Simulation summary

Task: estimate the LDA result for hexagonal Ba2CsI2P (P-6m2) (remark: doubtful: differences from other cells or methods may come from unequal k-meshes, smearings or other settings).
Answer: direction-averaged optical dielectric constant 5.507 and n_avg (long-wavelength limit, mean over directions) 2.347

Q: What does HSE06@PBE give for wurtzite-derived N2SiZn (+2.4% (010) biaxial strain, out-of-plane dimension fixed)?
A: The calculated Eg^dir is 4.730 eV.

Q: What does r²SCAN give for cubic CHf4N3 (Pm-3m) (+1% equibiaxial strain in (001))?
A: The density is 13.40 g cm⁻³, the average nearest-neighbour interatomic distance is 2.261 Å, the minimum first-shell coordination distance d_min of N is 2.261 Å, the first-shell N bond distance (max.) is 2.294 Å and the εzz (z normal to the (001) plane) is -0.413 %.

Task: estimate the PBE result for orthorhombic AuPdSn8 (C222) (remark: doubtful).
Answer: N(EF) 0.445 states/eV per atom

Q: What does PBE give for a 2D form of BiS3Sb (remark: doubtful)?
A: The ionisation energy is 6.13 eV.

Q: What does PBEsol give for LiNbO3 (C2/m) (-0.8% uniaxial strain along [010]) (remark: doubtful)?
A: The me* is 1.41 mₑ.

Q: What does PET-OMat-S (machine-learned potential) give for monoclinic Mo2W3 (C2/m) (-1.6% equibiaxial strain in (001))?
A: The strain energy is 13.49 meV/atom and the direction-averaged in-plane stress σip (positive for tension) is -8.607 GPa.

Task: estimate the PBEsol result for hexagonal NbS4W (P-6m2) (same cell size and shape as WReS4).
Answer: electronic density of states near the Fermi level (within about 0.2 eV) 0.408 states/eV per atom